First-principles data

AsGaSZn (R3m), (0001)-plane biaxial strain: +0.75% by PBEsol on HSE06 bands with spin–orbit coupling => spherically averaged electron mobility μn (300 K) 1171 cm² V⁻¹ s⁻¹, directionally averaged electron mobility in the plane of the applied strain at room temperature 1176 cm² V⁻¹ s⁻¹, out-of-plane component of the electron mobility μn under in-plane strain (300 K) 1160 cm² V⁻¹ s⁻¹, p-type carrier mobility at room temperature (orientational average) 266.8 cm² V⁻¹ s⁻¹, in-plane averaged hole mobility μh (strained plane, T = 300 K) 373.6 cm² V⁻¹ s⁻¹, out-of-plane hole mobility at room temperature (normal to the strain plane) 53.24 cm² V⁻¹ s⁻¹